DFT results

Ag₂MgBaSi [I-4m2] by PET-MAD-S 1.6 (machine-learned potential) (remark: without LO-TO splitting) => top optical phonon 224 cm-1
Tl₄SbAsBi₂ [I-4] by DFT (r2SCAN) (remark: without LO-TO splitting) => top optical phonon 165 cm-1